DFT results

tetragonal Ir$_4$MgMn$_2$Zn (P4/mmm, no. 123) | r2SCAN | largest atomic moment 3.56 μB | magnetisation 0.00 T | size of the spin polarisation at Fermi level 0.0 % | lead of parallel spins over the best other order -151 meV per magnetic atom
Gd2Pd2Cd (P4/mbm) | r2SCAN | size of the spin polarisation at Fermi level 0.0 %